Within r²SCAN+rVV10, I41/a SrZnF4(001) on Fm-3m MgS(100) is found to have a work of separation of 1.30 J/m², a shortest distance across of 1.96 Å and an interface dipole of 0.728 eV. P63/mmc Zr(0001) on P63/mmc Li3As(10-10), fit 3 was studied in r²SCAN+rVV10 (remark: this method failed a lab check: work of separation), where its work of separation equals 1.28 J/m². Within r²SCAN+rVV10, cubic CoAl2O4(110) with a tetragonal MnGa(001) overlayer, fit 2 (remark: this method failed a lab check: work of separation) is found to have a work of separation of 1.77 J/m². Within r²SCAN+rVV10, monoclinic BiVO4(010) with an orthorhombic BaI2(100) overlayer is found to have a work of separation of 0.370 J/m², a shortest distance across of 2.94 Å and an interface dipole of 0.287 eV. FeN (F-43m) was studied in DFT (r2SCAN), where its density equals 5.30 g/cm³, its energy above competing phases equals -106 meV/atom and its cohesive energy equals 4.88 eV/atom. Within r²SCAN+rVV10 with HSE06 band edges, SiC(110) [F-43m]/trigonal BaMg2P2(0001) is found to have a valence offset (film less substrate) of 0.462 eV and a conduction offset (film less substrate) of 0.929 eV. Within HSE06+SOC, AlAs0.1875P0.8125/AlAs0.625P0.375 grown on AlAs0.1875P0.8125(001) is found to have an electron barrier from the first layer into the second of 0.0572 eV, a hole barrier from the first layer into the second of -0.319 eV, a computed first layer's gap of 2.15 eV and a computed second layer's gap of 1.88 eV. P-3m1 CaI2(0001) on I-42d CuGaS2(110) was studied in r²SCAN+rVV10 with HSE06 band edges, where its valence offset (film less substrate) equals -0.907 eV and its conduction offset (film less substrate) equals 1.19 eV. Within r²SCAN+rVV10, tetragonal BaTiO3(100) with a cubic ZnAl2O4(100) overlayer is found to have a work of separation of 2.28 J/m², a shortest distance across of 1.76 Å and an interface dipole of -0.0650 eV. I41/amd Sn(100) on Immm V3B4(110) was studied in r²SCAN+rVV10, where its work of separation equals 2.45 J/m², its shortest distance across equals 2.38 Å and its contact potential equals -0.791 eV. Im-3m Cr(111) on P21/m V2O5(001) was studied in r²SCAN+rVV10 (remark: this method failed a lab check: work of separation), where its work of separation equals 3.86 J/m². Ag(111) deposited on rutile-structured MgF2(100) was studied in r²SCAN+rVV10, where its spacing equals 2.68 Å. cubic C(110) with a cubic ZnRh2O4(110) overlayer was studied in r²SCAN+rVV10, where its shortest distance across equals 1.40 Å. Within r²SCAN+rVV10 with HSE06 band edges, Pm-3m LaPd3(110) on Ama2 Sr2GeSe4(100), fit 2 (remark: this method failed a lab check: a barrier's change between two metals on one substrate) is found to have an electron barrier of 0.476 eV and a hole barrier of 2.16 eV. Within r²SCAN+rVV10, P4/mmm MnPd(001) on P21/c Ca3WO6(001) is found to have a shortest distance across of 2.01 Å and an interface dipole of 2.55 eV. In2MgGeN4 (I-42m) was studied in DFT (r2SCAN), where its net magnetic moment equals 0.0 μB/atom.